- La3In3Ga in P-1, neutral antisite In on the Ga sublattice, relative to the pure elements, supercell of 28 atoms: r2SCAN ΔEf 0.14 eV
- (001) V7W2Mo2 surface in C2/m, d_slab = 11.4 Å: r2SCAN density of states within about 0.2 eV of the Fermi energy 0.907 states/eV per atom
- AlB2 in P6/mmm: PBEsol density of states within about 0.4 eV of the Fermi energy 0.110 states/eV per atom
- Nb2WSi2 in P4/mbm: PET-OMat-S (machine-learned potential) cell volume per atom 15.5 Å³/atom
- SrMg5In6, (010) surface slab, t_film ≈ 7 Å, surface ∥ parent {110}_tet, Ga replacing the outermost In: HSE06 calculated E_gap 0.00 eV
- Mg3Ge2 in P4/mbm: PET-OMAD-S (machine-learned potential) elastic stiffness constant C44 17.03 GPa, frequency of the highest optical mode at Γ in the computed cell 257.0 1/cm, ν (Hill average) 0.313, longitudinal acoustic velocity (polycrystalline average) 4.764 km s⁻¹, transverse elastic wave velocity in the polycrystal 2.487 km s⁻¹, elastic Debye temperature θD 306.2 K
- (100) CaRh2Ge2 surface in P4/nmm, d_slab = 6.3 Å: r2SCAN density of states within about 0.2 eV of the Fermi energy 0.509 states/eV per atom
- NiWO4 in P2/c, substitutional Ti impurity at the W site, sublattice concentration 1/4: PBEsol+SOC (remark: not the ground state) net magnetic moment of the simulation cell (spin only) 6.002 μB, highest spin moment of any atom 1.338 μB, maximum magnitude of the site-projected orbital moment 0.129 μB
- BaLa4FeCu4O13 in P4/m, neutral missing La atom, relative to the pure elements, supercell of 46 atoms: r2SCAN+rVV10 (remark: doubtful: it includes the strain energy of another functional's geometry) ΔEf 10.27 eV
- SrCo2Ga5 in Immm, (100) surface, 9.9 Å film: PBEsol surface energy γ 1.30 J/m2
- (110) V5MoFe4 surface in P4/mmm, d_slab = 4.1 Å: vdW-DF2 (remark: doubtful) net magnetization 0.07 μB/atom
- (100) CrCo5 surface in C2/m, d_slab = 14.7 Å: r2SCAN (remark: doubtful) surface energy γ 2.51 J/m2